First-principles data

[rVV10] Hf1 Pt2 Se8 Sn1 (P2/m, #10), Cr on the Pt site (site 2 of 2), 1 in 4 (remark: doubtful: the moment doesn't fit the electron count, so bands are partly filled on this k-mesh): net spin magnetic moment per cell = 2.668 μB, largest single-site spin moment (m_max) = 2.802 μB
[HSE03] Fe2Co2Al7 (C2/m), (010) surface, 11.1 Å film: net magnetization = 0.63 μB per atom
[optPBE-vdW] B2 Ga3 N1 P4 (R3m, #160), (11-20) surface plane, 3.4 Å film (remark: doubtful: it includes the strain energy of another functional's geometry): surface energy per unit area = 0.60 J m-2
[r²SCAN+rVV10] Cs1 H1 O1 (Pnma, #62), (0 1 0) surface plane, 8.6 Å film: surface energy per unit area = 0.44 J m-2
[HSE] BeZn3Se4 (R3m), (11-20) surface, 5.8 Å film: valence band maximum below the vacuum level = 6.38 eV
[r²SCAN] Al4 Cu1 Ni3 (Im-3m, #229), Cd on the Al site, 1 in 16 (remark: doubtful): substitution energy = 1.65 eV
[r²SCAN] Cu3 Ge4 La2 Mn1 (C222, #21), Si on the Ge site (site 1 of 3), 1 in 12: lattice constant a = 6.012 Å, unit cell dimension b = 6.030 Å, c = 10.20 Å, average of the 4 shortest interatomic distances from the doping site = 2.414 Å, ΔV/V (per-atom volumes) = -0.482 %
[DFT-LDA] ordered ScSe0.2S0.8 (R-3m, #166): density of electronic states g(E) within roughly 0.4 eV on either side of the Fermi level = 0.574 states/eV per atom